Calculations on orthorhombic IrCu5Al6 (space group Pmmm) with DFT-LDA yield a D(E) averaged from about 0.4 eV below to about 0.4 eV above EF of 0.236 states/eV per atom.
With GGA-PBE, we obtain for P substituting for N in Hf2ZrCN (space group R3m) (1 in 7) (remark: doubtful: the average over energy may be far from the value at the Fermi level itself, and can even change the other way) a D(E) averaged from about 0.4 eV below to about 0.4 eV above EF of 0.510 states/eV per atom.
With GGA-PBEsol, we obtain for orthorhombic Lu2Co3Ru3B4 (space group Cmmm) a D(E) averaged from about 0.4 eV below to about 0.4 eV above EF of 0.544 states/eV per atom.
Calculations on cobalt-site aluminum (Al_Co) in orthorhombic MnCoB4 (space group Pmm2) (1/4 substitution) with GGA-PBEsol yield a D(E) averaged from about 0.4 eV below to about 0.4 eV above EF of 0.359 states/eV per atom.
Calculations on tetragonal Fe12Pt2SiGe (space group I4/mmm) with r2SCAN meta-GGA yield a D(E) averaged from about 0.4 eV below to about 0.4 eV above EF of 0.691 states/eV per atom, a DOS spin polarization near EF of -53.67 % and a maximum atom-resolved spin moment of 2.963 μ_B.
Calculations on tellurium-site bromine (Br_Te) in trigonal ZrTe2 (space group P-3m1) (12.5% Br doping, -0.75% biaxial strain in the (0001) plane) with DFT-LDA (remark: doubtful: the k-mesh, or the interpolation on it, may be too coarse) yield a D(E) averaged from about 0.4 eV below to about 0.4 eV above EF of 0.396 states/eV per atom.
Calculations on trigonal GeSi2C2Sn (space group P3m1) with r2SCAN meta-GGA (remark: doubtful) yield a D(E) averaged from about 0.4 eV below to about 0.4 eV above EF of 0.107 states/eV per atom.
Calculations on monoclinic Hf3Zr2N5 (space group C2/m) with revPBE yield a D(E) averaged from about 0.4 eV below to about 0.4 eV above EF of 0.309 states/eV per atom.